DFT results

* amorphous indium-gallium oxide (1:2 In:Ga), In atom (neighbours O at 2.10, 2.16, 2.18, 2.21, 2.23 and 2.45 Å; nearest metal Ga at 3.18 Å; 4.3 Å from the defect) at an O vacancy (charge +1; the missing O was bonded to 1 In and 2 Ga; nearest metals Ga at 1.8 Å, Ga at 2.0 Å, In at 2.3 Å, In at 3.3 Å and Ga at 3.5 Å): HSE06 on r2SCAN geometries (remark: a learned potential made the glass; it may ionize in a larger cell; this form is never the stable one in HSE06) integrated s spin density within the atom's PAW sphere 0.004 electrons, p-projected spin density integrated over the atomic PAW sphere 0.002 electrons, d component of the site-projected spin magnetisation (PAW sphere) 0.001 electrons
* a-InGaZnO (In:Ga:Zn = 1:3:2), O atom (neighbours Ga at 1.84 Å (which has 4 O), Ga at 1.88 Å (4 O), Zn at 1.96 Å (5 O); H at 2.25 Å; 2.25 Å from the defect) at interstitial H (charge 0; as H on metal; nearest metals Zn at 1.6 Å, In at 2.2 Å, Ga at 2.5 Å, Ga at 3.1 Å and Ga at 3.2 Å): HSE06 on r2SCAN geometries (remark: a learned potential made the glass; the structure isn't a minimum in HSE06; this form is never the stable one in HSE06) integrated s spin density within the atom's PAW sphere 0.002 electrons, p-projected spin density integrated over the atomic PAW sphere 0.169 electrons
* amorphous In-Ga-Zn oxide (In:Ga:Zn = 4:2:3), Zn atom (neighbours O at 1.90, 1.90 and 2.07 Å; nearest metal In at 2.89 Å; 2.14 Å from the defect) at an O vacancy (charge +1; the missing O was bonded to 1 In, 1 Ga and 1 Zn; nearest metals In at 1.5 Å, Zn at 2.1 Å, Zn at 2.8 Å, Ga at 3.2 Å and Ga at 3.4 Å): HSE06 on r2SCAN geometries (remark: a learned potential made the glass; this form is never the stable one in HSE06) integrated s spin density within the atom's PAW sphere 0.013 electrons, p-projected spin density integrated over the atomic PAW sphere 0.020 electrons, d component of the site-projected spin magnetisation (PAW sphere) 0.009 electrons
* a-InGaZnO (In:Ga:Zn = 1:1:2), In atom (neighbours O at 2.07, 2.07 and 2.12 Å; nearest metal Zn at 2.99 Å; 3.38 Å from the defect) with the most spin in its sphere at an O vacancy holding one H (charge 0; as H on metal; the missing O was bonded to 3 In and 1 Zn; nearest metals Zn at 1.9 Å, In at 2.2 Å, In at 2.8 Å, In at 3.4 Å and Zn at 3.8 Å): LAK on r2SCAN geometries (remark: a learned potential made the glass; this form is never the stable one in HSE06) integrated s spin density within the atom's PAW sphere 0.132 electrons, p-projected spin density integrated over the atomic PAW sphere 0.099 electrons, d component of the site-projected spin magnetisation (PAW sphere) -0.001 electrons
* amorphous indium-gallium oxide (1:1 In:Ga), O atom (neighbours Ga at 1.89 Å (which has 5 O), In at 2.13 Å (5 O), In at 2.21 Å (6 O); 2.94 Å from the defect) at an O vacancy (charge +1; the missing O was bonded to 3 In and 1 Ga; nearest metals Ga at 1.8 Å, In at 2.3 Å, In at 2.6 Å, In at 2.7 Å and Ga at 3.6 Å): r2SCAN meta-GGA (remark: a learned potential made the glass; this form is never the stable one in HSE06) integrated s spin density within the atom's PAW sphere 0.006 electrons, p-projected spin density integrated over the atomic PAW sphere 0.052 electrons
* amorphous indium-zinc oxide (1:2 In:Zn), In atom (neighbours O at 2.09, 2.15, 2.20, 2.25, 2.33 and 2.35 Å; nearest metal Zn at 3.20 Å; 3.96 Å from the defect) at interstitial H (charge 0; as H on metal; nearest metals Zn at 1.8 Å, Zn at 2.0 Å, In at 2.2 Å, Zn at 3.1 Å and Zn at 3.1 Å): LAK on r2SCAN geometries (remark: a learned potential made the glass; the structure isn't a minimum in HSE06; this form is never the stable one in HSE06) integrated s spin density within the atom's PAW sphere -0.002 electrons, p-projected spin density integrated over the atomic PAW sphere -0.002 electrons, d component of the site-projected spin magnetisation (PAW sphere) 0.001 electrons
* melt-quenched amorphous InGaZnO4 (quench rate 270 K/ps), O atom (neighbours Ga at 1.83 Å (which has 4 O), In at 2.20 Å (5 O), In at 2.26 Å (7 O), In at 2.41 Å (5 O); 3.68 Å from the defect) at an O vacancy holding one H (charge 0; as H on metal; the missing O was bonded to 1 In, 1 Ga and 2 Zn; nearest metals Zn at 1.7 Å, In at 2.1 Å, Ga at 2.3 Å, Zn at 2.4 Å and In at 3.4 Å): HSE06 on r2SCAN geometries (remark: a learned potential made the glass; it may ionize in a larger cell; this form is never the stable one in HSE06) integrated s spin density within the atom's PAW sphere 0.008 electrons, p-projected spin density integrated over the atomic PAW sphere 0.047 electrons
* amorphous gallium-zinc oxide (1:1 Ga:Zn), Zn atom (neighbours O at 1.89, 1.95 and 2.01 Å; nearest metal Ga at 2.62 Å; 2.51 Å from the defect) at an O vacancy holding one H (charge 0; as H on metal; the missing O was bonded to 2 Ga and 1 Zn; nearest metals Ga at 1.6 Å, Ga at 1.9 Å, Zn at 2.5 Å, Zn at 3.0 Å and Zn at 3.3 Å): LAK on r2SCAN geometries (remark: a learned potential made the glass; this form is never the stable one in HSE06) integrated s spin density within the atom's PAW sphere 0.025 electrons, p-projected spin density integrated over the atomic PAW sphere 0.050 electrons, d component of the site-projected spin magnetisation (PAW sphere) 0.021 electrons
* a-InGaZnO (In:Ga:Zn = 5:1:3), In atom (neighbours O at 2.10, 2.18, 2.19, 2.20, 2.24 and 2.35 Å; nearest metal In at 3.12 Å; 2.69 Å from the defect) at interstitial H (charge 0; as H on metal; nearest metals Zn at 1.8 Å, In at 2.0 Å, In at 2.7 Å, Zn at 2.9 Å and Zn at 3.6 Å): HSE06 on r2SCAN geometries (remark: a learned potential made the glass; the structure isn't a minimum in HSE06; this form is never the stable one in HSE06) integrated s spin density within the atom's PAW sphere -0.002 electrons, p-projected spin density integrated over the atomic PAW sphere -0.002 electrons, d component of the site-projected spin magnetisation (PAW sphere) -0.001 electrons
* a-InGaZnO (In:Ga:Zn = 5:1:6), In atom (neighbours O at 2.18, 2.19, 2.21, 2.24 and 2.26 Å; nearest metal Zn at 3.16 Å; 4.48 Å from the defect) at interstitial H (charge 0; as H on metal; nearest metals Zn at 1.8 Å, Zn at 1.8 Å, Zn at 1.8 Å, In at 2.9 Å and Zn at 3.3 Å): LAK on r2SCAN geometries (remark: a learned potential made the glass; the structure isn't a minimum in HSE06; this form is never the stable one in HSE06) integrated s spin density within the atom's PAW sphere -0.002 electrons, p-projected spin density integrated over the atomic PAW sphere 0.000 electrons, d component of the site-projected spin magnetisation (PAW sphere) 0.001 electrons
* a-InGaZnO (In:Ga:Zn = 3:2:1), H atom (no metal; nearest O at 2.77 and 2.83 Å; H at 0.766 Å) at an O vacancy holding two H (charge +1; as H2; the missing O was bonded to 2 In, 1 Ga and 1 Zn; nearest metals Ga at 2.0 Å, Zn at 2.6 Å, In at 2.8 Å, In at 3.1 Å and In at 3.6 Å): LAK on r2SCAN geometries (remark: a learned potential made the glass; it may ionize in a larger cell; this form is never the stable one in HSE06) integrated s spin density within the atom's PAW sphere -0.007 electrons
* amorphous In-Zn oxide (In:Zn = 1:3), Zn atom (neighbours O at 1.90, 1.94, 1.95 and 2.03 Å; nearest metal Zn at 2.92 Å; 4.0 Å from the defect) at an O vacancy holding two H (charge +1; as two H on metals; the missing O was bonded to 1 In and 3 Zn; nearest metals In at 1.9 Å, Zn at 2.1 Å, Zn at 2.2 Å, Zn at 2.4 Å and In at 3.3 Å): LAK on r2SCAN geometries (remark: a learned potential made the glass; the structure isn't a minimum in HSE06; this form is never the stable one in HSE06) integrated s spin density within the atom's PAW sphere -0.003 electrons, p-projected spin density integrated over the atomic PAW sphere 0.000 electrons, d component of the site-projected spin magnetisation (PAW sphere) 0.016 electrons
* amorphous-phase Ga2O3, Ga atom (neighbours O at 1.86, 1.96, 1.97, 2.03, 2.13 and 2.22 Å; nearest metal Ga at 2.93 Å; 3.04 Å from the defect) at interstitial H (charge 0; as H on metal; nearest metals Ga at 1.8 Å, Ga at 2.3 Å, Ga at 2.7 Å, Ga at 3.0 Å and Ga at 3.0 Å): r2SCAN meta-GGA (remark: a learned potential made the glass; this form is never the stable one in HSE06) integrated s spin density within the atom's PAW sphere -0.001 electrons, p-projected spin density integrated over the atomic PAW sphere -0.001 electrons, d component of the site-projected spin magnetisation (PAW sphere) 0.000 electrons
* amorphous indium-gallium oxide (1:5 In:Ga), Ga atom (neighbours O at 1.83, 1.85 and 1.90 Å; nearest metal Ga at 3.15 Å; 1.72 Å from the defect) at an O vacancy (charge +1; the missing O was bonded to 3 Ga; nearest metals Ga at 1.7 Å, Ga at 1.8 Å, Ga at 2.3 Å, Ga at 2.7 Å and Ga at 3.4 Å): HSE06 on r2SCAN geometries (remark: a learned potential made the glass; the structure isn't a minimum in HSE06; this form is never the stable one in HSE06) integrated s spin density within the atom's PAW sphere 0.038 electrons, p-projected spin density integrated over the atomic PAW sphere 0.055 electrons, d component of the site-projected spin magnetisation (PAW sphere) 0.014 electrons
* a-InGaZnO (In:Ga:Zn = 2:1:1), In atom (neighbours O at 2.13, 2.15, 2.16, 2.17, 2.21 and 2.56 Å; nearest metal Ga at 3.03 Å; 4.56 Å from the defect) at an O vacancy (charge +1; the missing O was bonded to 1 In, 1 Ga and 1 Zn; nearest metals Ga at 1.6 Å, In at 2.3 Å, Zn at 2.6 Å, Ga at 3.4 Å and Zn at 3.5 Å): HSE06 on r2SCAN geometries (remark: a learned potential made the glass; this form is never the stable one in HSE06) integrated s spin density within the atom's PAW sphere 0.002 electrons, p-projected spin density integrated over the atomic PAW sphere 0.000 electrons, d component of the site-projected spin magnetisation (PAW sphere) 0.000 electrons
* a-InGaZnO (In:Ga:Zn = 1:2:1), Ga atom (neighbours O at 1.87, 1.88, 1.90 and 2.02 Å; nearest metal Zn at 2.83 Å; 1.85 Å from the defect) at an O vacancy holding one H (charge 0; as H on metal; the missing O was bonded to 1 In and 2 Ga; nearest metals In at 1.7 Å, Ga at 1.8 Å, In at 2.7 Å, Ga at 2.8 Å and Ga at 3.3 Å): r2SCAN meta-GGA (remark: a learned potential made the glass; it may ionize in a larger cell; this form is never the stable one in HSE06) integrated s spin density within the atom's PAW sphere 0.044 electrons, p-projected spin density integrated over the atomic PAW sphere 0.041 electrons, d component of the site-projected spin magnetisation (PAW sphere) 0.012 electrons